Computed values

At the r2SCAN on r2SCAN+rVV10 geometries level, an F atom (in F4S; bonded to S; F-S 1.63 Å) of reacted SF6 (split into F4S (on La) and 2 × F (on La)) on bare (0001)-oriented slab of hexagonal La2O3 (coverage 0.83 per nm²) (remark: other products may be lower; a little less sure, as it converged slowly) shows a net Bader charge of the core-ionized fluorine atom, core-hole charge included of 0.05 e and a number of electrons gained by the adsorbate on core-hole formation from Bader analysis, which overestimates the charge transfer of 0.13.
According to HSE, H in an interstitial position paired with an O-site vacancy in HfZrO4 (Pc) (on the O site with 1 Hf + 2 Zr neighbours at a mean 2.11 Å, net spin 0 μB at charge -1 and 1 μB at charge -2, in a metastable form at charge -1) (remark: such values missed their lab check) has a reorganisation energy λ for q = -1, starting at the q = -2 equilibrium geometry of 0.99 eV, a SHR in charge state -1, from the geometry of charge state -2 of 32, a ħΩ (charge -1, -1/-2 configuration coordinate) of 24 meV, a reorganisation energy λ for q = -2, starting at the q = -1 equilibrium geometry of 0.85 eV, a SHR in charge state -2, from the geometry of charge state -1 of 26 and a ħΩ (charge -2, -1/-2 configuration coordinate) of 25 meV.
At the rev-vdW-DF2 level, adsorbed BCl3 on bare Ni(100) (coverage 1.04 per nm², intact) (remark: at best metastable, as a reacted form is lower in r2SCAN+rVV10) shows a shortest B(adsorbate)-Ni(surface) bond length of 2.06 Å.
At the binary-encounter-Bethe (BEB) theory on G0W0 levels//ωB97X-D3(BJ) level, gaseous SiF2(NMe2) (name: (dimethylamido)difluorosilicon) (remark: not checked against measurements) shows a Maxwellian-averaged ionization rate coefficient at an electron temperature of 2 eV of 2.8e-16 m³/s, a Maxwellian-averaged ionization rate coefficient at an electron temperature of 3 eV of 2.1e-15 m³/s, a Maxwellian-averaged ionization rate coefficient at an electron temperature of 5 eV of 1.4e-14 m³/s and a Maxwellian-averaged ionization rate coefficient at an electron temperature of 10 eV of 7.7e-14 m³/s.
According to HSE, N on O's site next to Na on Mg's site in MgO (Fm-3m) (charge +1, spin 1/2, about Cs symmetry, nucleus: N with 1 O at 1.46 Å, 4 Mg at 1.96 to 2.38 Å and 1 Na at 2.70 Å, part of the defect and with the most spin) (remark: this charge is never the stable one) has a PAW-sphere p spin population of the atom of 0.502 electrons.
According to r²SCAN, a Ga atom (bonded to 4 O; to 5 O without the defect; 1.95 Å from the defect) at an O vacancy (charge +2; the missing O was bonded to 1 In and 2 Ga; nearest metals Ga at 2.0 Å, In at 2.1 Å, In at 2.8 Å, Ga at 3.0 Å and Ga at 3.1 Å) in InGaZnO4 quenched into the amorphous state at 270 K ps⁻¹ (remark: not checked against measurements; a learned potential made the glass; without the cell's charged background, about 0.2 eV higher per unit of positive charge; with the core hole its sign may differ) has a Ga 1s BE shift (initial state only) vs. mean Ga BE of the defect-free film of 0.35 eV and a defect-induced initial-state shift in the Ga 1s binding energy of the same atom of 0.41 eV.
According to PBEsol on HSE06 geometries, an As-site vacancy paired with a Si atom occupying a Ga lattice site in zinc-blende GaAs (charge +1, spin 1/2, about Cs symmetry, nucleus: As with 1 Si at 2.39 Å and 3 Ga at 2.48 to 2.49 Å, 2.39 Å from the atom with the most spin, mean of 2 alike) (remark: this charge is never the stable one; the isotropic part lacks core polarization; in a test radical the isotropic part was over 25% off the all-electron value) has a ⁷⁵As isotropic hyperfine coupling constant a_iso of 44.9 MHz and an axial component T of the As-75 hyperfine tensor (A∥ = a_iso + 2T) of 16.9 MHz.
At the r2SCAN+rVV10 level, the reaction Si-O + H2 → Si-H + H-O of one molecule with one Si-O bond in amorphous Hf2Si2O5N2 (at one 1.61 Å bond picked for a low transition state, with the attacked Si bonded to 3 O and 1 N, and the leaving O to 1 Si and 1 Hf at an angle of 97° to the bond, before the molecule comes) (remark: a learned potential made the glass) shows a Bader charge on Si at the site of attack of 3.19 e and a q_Bader(leaving O) of -1.50 e.